DFT results

* Cd3HgS2Se2 (R3m): HISS lowest optical-branch frequency at the BZ center (negative for an imaginary mode) 25.57 cm-1
* CuCeOSe (No. 129): MACE-MPA-0 (machine-learned potential) lowest optical-branch frequency at the BZ center (negative for an imaginary mode) 57.18 cm-1
* wurtzite zinc sulphide, +2.25% shear strain between [0001] and [1-100]: GGA-PBEsol lowest optical-branch frequency at the BZ center (negative for an imaginary mode) 69.08 cm-1, ⟨ε_∞⟩ 6.025, long-wavelength index of refraction (isotropic average) 2.455; vs experimental value: unstrained ZnS (cubic, F-43m): electronic permittivity = 5.13; unstrained ZnS (phase not stated): refractive index = 2.4 (approximate)
* Rh2WMg (No. 123): r²SCAN lowest optical-branch frequency at the BZ center (negative for an imaginary mode) 134.3 cm-1